First-principles data

Formula & System & Theory & Remark & Result \\
\hline
self-supporting (100)-cut sheet of orthorhombic HfO$_{2}$ (polar space group Pmn2_1, No. 31) made up of 7 layers of cations & pristine surface, indexed using lattice parameters 3.4, 5.1 and 3.8 Å & r2SCAN+rVV10 & not checked against measurements; it may have no barrier to the lower form; only metastable & cation layer 1–2 spacing (surface layer = 1, avg. of both sides) 1.369 Å; cation layer 2–3 spacing (surface layer = 1, avg. of both sides) 1.887 Å; cation layer 3–4 spacing (surface layer = 1, avg. of both sides) 1.655 Å \\
unsupported 6-cation-layer (100) slab cleaved from ferroelectric o-ZrO$_{2}$ (Pca21) & polar c axis, 1×2 supercell, clean surfaces & r2SCAN+rVV10 & not checked against measurements & cation layer 1–2 spacing (surface layer = 1, avg. of both sides) 2.670 Å; cation layer 2–3 spacing (surface layer = 1, avg. of both sides) 2.660 Å; cation layer 3–4 spacing (surface layer = 1, avg. of both sides) 2.653 Å \\
unsupported 12-cation-layer (101) slab cleaved from ferroelectric o-Hf$_{0.5}$Zr$_{0.5}$O$_{2}$ (Pca21) & [001] polar axis, Hf and Zr on alternating atomic planes, adsorption of 3 H$_{2}$O per face plus transfer of 1 H⁺ from the positive to the negative face in each 37 Å² cell & r2SCAN+rVV10 & not checked against measurements & distance between cation planes 1 and 2, counting from the positively polarised side 1.642 Å; distance between cation planes 2 and 3, counting from the positively polarised side 1.905 Å; distance between cation planes 3 and 4, counting from the positively polarised side 1.781 Å; distance between cation planes 4 and 5, counting from the positively polarised side 1.823 Å; distance between cation planes 5 and 6, counting from the positively polarised side 1.814 Å; distance between cation planes 6 and 7, counting from the positively polarised side 1.817 Å \\
free-standing (001) nanosheet of β-Ga$_{2}$O$_{3}$ (C2/m) containing 6 layers of cations & 2 NH$_{3}$ adsorbed per side per 37 Å², (2×1) surface unit cell, indices of the 12.2 × 3.0 × 5.8 Å bulk cell & r2SCAN+rVV10 & not checked against measurements; sensitive to the arrangement of H & interlayer separation Δz between cation planes 1 and 2 (plane 1 on the higher-vacuum-level side) 2.715 Å; interlayer separation Δz between cation planes 2 and 3 (plane 1 on the higher-vacuum-level side) 2.930 Å; interlayer separation Δz between cation planes 3 and 4 (plane 1 on the higher-vacuum-level side) 2.713 Å; interlayer separation Δz between cation planes 4 and 5 (plane 1 on the higher-vacuum-level side) 2.930 Å; interlayer separation Δz between cation planes 5 and 6 (plane 1 on the higher-vacuum-level side) 2.714 Å \\